Calculated properties

aqueous half-reaction [Fe(H2O)6]³⁺ + e⁻ ⇌ [Fe(H2O)6]²⁺ | LC-ωPBE-D3(BJ)/SMD//B3LYP-D4 with no outer waters and a literature proton hydration energy (remark: the same calculation in ωB97M-V/SMD missed its lab check; the method's mean absolute error on like measurements is 0.44 V) | E°_red (vs. SHE) 1.95 V
aqueous half-reaction [Cu(OH)4]⁻ + e⁻ ⇌ [Cu(OH)4]²⁻ | ωB97M-V/C-PCM//B3LYP-D4 with no outer waters and a literature proton hydration energy (remark: the same calculation in ωB97M-V/SMD missed its lab check) | E°_red (vs. SHE) 0.32 V
the aqueous half-reaction [Cu(CH3S)(H2O)4]⁺ + e⁻ ⇌ [Cu(CH3S)(H2O)2] + 2 H2O, ligand, in any protonation state: methanethiolate | LC-ωPBE-D3(BJ)/SMD//B3LYP-D4 with no outer waters and a literature proton hydration energy (remark: the same calculation in ωB97M-V/SMD missed its lab check; the method's mean absolute error on like measurements is 0.44 V) | E°_red (vs. SHE) 0.68 V
aqueous half-reaction [WO(OH)3(H2O)2] + H⁺ + e⁻ ⇌ [W(OH)4(H2O)2] | ωB97M-V/C-PCM//B3LYP-D4 with no outer waters (remark: the same calculation in ωB97M-V/SMD missed its lab check) | E°_red (vs. SHE) -0.83 V
aqueous half-reaction [MoO(H2O)5]²⁺ + H⁺ + e⁻ ⇌ [Mo(OH)(H2O)5]²⁺ | r2SCAN-D4/SMD//B3LYP-D4 with 12 explicit outer waters (remark: the method's mean absolute error on like measurements is 0.30 V; a structure keeps a stray imaginary mode) | E°_red (vs. SHE) 0.29 V
aqueous half-reaction [Cu(CH4N2O)(H2O)5]²⁺ + e⁻ ⇌ [Cu(CH4N2O)(H2O)2]⁺ + 3 H2O, ligand, in any protonation state: urea | ωB97M-V/SMD//B3LYP-D4 with 12 explicit outer waters (remark: the method's mean absolute error on like measurements is 0.19 V) | E°_red (vs. SHE) 0.21 V
aqueous one-electron redox couple [Ti(OH)3(H2O)3]⁺, H⁺/[Ti(OH)2(H2O)4]⁺ | ωB97M-V/C-PCM//B3LYP-D4 with no outer waters (remark: the same calculation in ωB97M-V/SMD missed its lab check) | E°_red (vs. SHE) -0.06 V
the aqueous half-reaction [Fe(C2H7NO)(H2O)5]³⁺ + e⁻ ⇌ [Fe(C2H7NO)(H2O)4]²⁺ + H2O, ligand, in any protonation state: ethanolamine | r2SCAN-D4/SMD//B3LYP-D4 with no outer waters and a literature proton hydration energy (remark: the same calculation in ωB97M-V/SMD missed its lab check; the method's mean absolute error on like measurements is 0.26 V) | E°_red (vs. SHE) 0.57 V
aqueous half-reaction [Ru(OH)(H2O)5]²⁺ + e⁻ ⇌ [Ru(OH)(H2O)5]⁺ | ωB97M-V/C-PCM//B3LYP-D4 with no outer waters and a literature proton hydration energy (remark: the same calculation in ωB97M-V/SMD missed its lab check) | E°_red (vs. SHE) 0.53 V
aqueous half-reaction [SbOF(OH)4]²⁻ + 2 H⁺ + 2 e⁻ ⇌ [SbF(OH)4]²⁻ + H2O | ωB97M-V/SMD//B3LYP-D4 with no outer waters (remark: this method missed its lab check; the method's mean absolute error on like measurements is 0.49 V) | E°_red (vs. SHE) 0.34 V
aqueous half-reaction [CeF6]²⁻ + e⁻ ⇌ [CeF6]³⁻ | ωB97M-V/C-PCM//B3LYP-D4 with no outer waters and a literature proton hydration energy (remark: the same calculation in ωB97M-V/SMD missed its lab check) | E°_red (vs. SHE) -0.31 V
aqueous half-reaction [TiO(H2O)5]²⁺ + H⁺ + e⁻ ⇌ [Ti(OH)(H2O)5]²⁺ | PBE0-D3(BJ)/SMD//B3LYP-D4 with 12 explicit outer waters (remark: the method's mean absolute error on like measurements is 0.19 V) | E°_red (vs. SHE) 0.16 V
aqueous half-reaction [Cr(H2O)6]³⁺ + e⁻ ⇌ [Cr(H2O)6]²⁺ | PBE0-D3(BJ)/SMD//B3LYP-D4 with 12 explicit outer waters (remark: the method's mean absolute error on like measurements is 0.19 V) | E°_red (vs. SHE) -0.35 V
reduction [SnCl3(OH)2(H2O)]⁻ + 2 H⁺ + 2 e⁻ → [SnCl3]⁻ + 3 H2O in aqueous solution | PBE0-D3(BJ)/SMD//B3LYP-D4 with 12 explicit outer waters (remark: the method's mean absolute error on like measurements is 0.19 V) | E°_red (vs. SHE) 0.36 V
the aqueous half-reaction [Co(C2H8N2)(H2O)4]³⁺ + e⁻ ⇌ [Co(C2H8N2)(H2O)4]²⁺, ligand, in any protonation state: ethylenediamine | ωB97M-V/SMD//B3LYP-D4 with 12 explicit outer waters (remark: the method's mean absolute error on like measurements is 0.19 V) | E°_red (vs. SHE) 1.16 V
aqueous half-reaction [MoF(OH)3(H2O)2] + H⁺ + e⁻ ⇌ [MoF(OH)2(H2O)3] | ωB97M-V/SMD//B3LYP-D4 with no outer waters (remark: this method missed its lab check; the method's mean absolute error on like measurements is 0.49 V) | E°_red (vs. SHE) -0.26 V